When an arsenic substitutional on sulfur (3-fold site) in Ag2Ta2S3Te3 (space group Amm2) (x_As = 16.7%) is calculated with PBE, the density of states within about 0.4 eV of the Fermi level is 0.257 states/eV per atom.

When a neutral Ni-on-Si antisite (next to 4 Ni) in CoNi3Si8 (space group Pmmm) (24-atom cell) is calculated with PBEsol, the density of states within about 0.4 eV of the Fermi level is 0.293 states/eV per atom.

When Sc6GaTe2 (space group P-62m) is calculated with PBE, the density of states within about 0.4 eV of the Fermi level is 1.099 states/eV per atom.

We ran TPSS on a germanium substitutional on gallium (site 3 of 5) in ordered GaP0.2Sb0.8 (space group R3m) (x_Ge = 20%) (remark: doubtful) and found that its density of states within about 0.4 eV of the Fermi level is 0.254 states/eV per atom.

We ran PBEsol on Ta4Nb2AsPC4 (space group Cm) and found that its density of states within about 0.4 eV of the Fermi level is 0.496 states/eV per atom and its energy of mixing from Ta2NbPC2 and Ta2NbAsC2 in the Pm structure is -1.376 meV/atom.

When Ti2Se2STe (space group P3m1) is calculated with r2SCAN+rVV10, the density of states within about 0.4 eV of the Fermi level is 0.501 states/eV per atom.

We ran PBEsol on a neutral missing nickel atom in FeCo2Ni (space group P3m1) (36 atoms/cell) and found that its density of states within about 0.4 eV of the Fermi level is 1.099 states/eV per atom, its spin polarisation near the Fermi level is -36.99 %, its net spin moment of the cell is 55.72 μB and its largest spin moment on one atom is 2.352 μB.

We ran PBEsol on P substituting for Ge in Si2CGe (space group P3m1) (1 in 9) and found that its density of states within about 0.4 eV of the Fermi level is 0.257 states/eV per atom.

We ran LDA on NbSe2 (space group P63/mmc) and found that its density of states within about 0.4 eV of the Fermi level is 0.596 states/eV per atom.

When Ba2Ti2S5O (space group I4/mmm) is calculated with PBEsol, the density of states within about 0.4 eV of the Fermi level is 0.249 states/eV per atom, the shear modulus (Hill average) is 48.89 GPa, the Young's modulus (Hill average) is 124.1 GPa, the highest zone-centre vibration of the computed cell is 502.9 cm⁻¹, the Poisson's ratio (Hill average) is 0.269 and the longitudinal speed of sound in a polycrystal is 5.836 km/s.

We ran PBEsol on SnSi2Ge3 (space group P3m1) and found that its density of states within about 0.4 eV of the Fermi level is 0.092 states/eV per atom.

When In3Al3N4As2 (space group P3m1) is calculated with PBEsol, the density of states within about 0.4 eV of the Fermi level is 0.074 states/eV per atom.

We ran r2SCAN on a nitrogen substitutional on oxygen in In2CO (space group P3m1) (1 of 9 replaced) and found that its density of states within about 0.4 eV of the Fermi level is 0.159 states/eV per atom.

We ran PBEsol on a zirconium substitutional on hafnium (site 1 of 2) in Hf4WC5 (space group R-3m) (1 of 12 replaced) and found that its density of states within about 0.4 eV of the Fermi level is 0.197 states/eV per atom.

We ran PBE on a substitutional silicon atom in Ag (space group Fm-3m) (1 of 27 replaced) (remark: doubtful) and found that its density of states within about 0.4 eV of the Fermi level is 0.269 states/eV per atom.

We ran SCAN on a manganese substitutional on ruthenium (site 3 of 4) in Ru4Ir (space group P-3m1) (x_Mn = 12.5%) and found that its density of states within about 0.4 eV of the Fermi level is 0.849 states/eV per atom.

We ran r2SCAN on CoNi2B3 (space group C2/m) and found that its density of states within about 0.4 eV of the Fermi level is 0.352 states/eV per atom.

We ran GFN1-xTB (tight binding) on TiMoS2Se2 (space group P3m1) (remark: doubtful: it relaxed to a cell whose proportions differ from the given one's by over 8%) and found that its density of states within about 0.4 eV of the Fermi level is 0.491 states/eV per atom.

We ran r2SCAN+SOC on a neutral As-on-Nb antisite (next to 2 As and 4 P) in Nb2AsP (space group Imm2) (36-atom cell) and found that its density of states within about 0.4 eV of the Fermi level is 0.356 states/eV per atom.

When neutral manganese on the cobalt site (12-fold site) in Mn2Co21B6 (space group Fm-3m) (29 atoms/cell) is calculated with PBE, the density of states within about 0.4 eV of the Fermi level is 1.192 states/eV per atom, the spin polarisation near the Fermi level is -27.30 %, the net spin moment of the cell is 29.18 μB and the largest spin moment on one atom is 3.020 μB.

When Ga substituting for Si (site 4 of 7) in SnSi7C4Ge4 (space group P3m1) (14.3% Ga) is calculated with r2SCAN, the density of states within about 0.4 eV of the Fermi level is 0.116 states/eV per atom.

When a chlorine substitutional on carbon in Zr2InC MAX phase (1 of 8 replaced) is calculated with LAK, the density of states within about 0.4 eV of the Fermi level is 0.338 states/eV per atom.

When a ruthenium substitutional on tantalum (site 1 of 2) in ordered Ta0.5Nb0.5C (space group P-6m2) (1 of 9 replaced) is calculated with r2SCAN, the density of states within about 0.4 eV of the Fermi level is 0.395 states/eV per atom.

When IrWO5 (space group Amm2) is calculated with LDA, the density of states within about 0.4 eV of the Fermi level is 0.300 states/eV per atom.

We ran r2SCAN on Nb3S2O2 (space group Pm) and found that its density of states within about 0.4 eV of the Fermi level is 0.379 states/eV per atom.

When neutral chromium on the nickel site in spinel NiCr2O4 (space group Fd-3m) (28 atoms/cell) is calculated with WC, the density of states within about 0.4 eV of the Fermi level is 0.543 states/eV per atom, the spin polarisation near the Fermi level is 48.95 %, the net spin moment of the cell is 14.32 μB and the largest spin moment on one atom is 3.123 μB.

When a neutral O interstitial in beta-Nb2N (space group P-31m) (27-atom cell) is calculated with PBE, the density of states within about 0.4 eV of the Fermi level is 0.462 states/eV per atom.

When an antimony substitutional on tellurium (site 4 of 4) in Mo3ReTe8 (space group Pmm2) (x_Sb = 6.25%) is calculated with PBE, the density of states within about 0.4 eV of the Fermi level is 0.420 states/eV per atom.

When a tantalum substitutional on niobium in WC-type NbN (x_Ta = 25%) is calculated with LDA, the density of states within about 0.4 eV of the Fermi level is 0.118 states/eV per atom.

We ran r2SCAN on YSe (space group I4/mmm) (-2.4% biaxial strain in the (001) plane) and found that its density of states within about 0.4 eV of the Fermi level is 0.457 states/eV per atom.

We ran PBE on Zr2CuSe4 (space group I41/amd) and found that its density of states within about 0.4 eV of the Fermi level is 0.382 states/eV per atom.

When a bromine substitutional on sulfur in TaMoSSe3 (space group P3m1) (1 of 4 replaced) is calculated with rev-vdW-DF2, the density of states within about 0.4 eV of the Fermi level is 0.487 states/eV per atom.